First-principles data

Q: What does r2SCAN+rVV10 give for NaSn2As2 [R-3m]?
A: The layer strain when freed is 1.4 %, the layer spacing in the crystal is 9.14 Å and the shortest contact between layers is 3.35 Å.

Task: estimate the r2SCAN+rVV10 result for SbTeBr [P3m1].
Answer: layer strain when freed 0.0 %, layer spacing in the crystal 6.57 Å and shortest contact between layers 3.85 Å

Task: estimate the r2SCAN+rVV10 result for SrRhB [P4/nmm].
Answer: layer strain when freed -0.5 %, layer spacing in the crystal 8.78 Å and shortest contact between layers 4.59 Å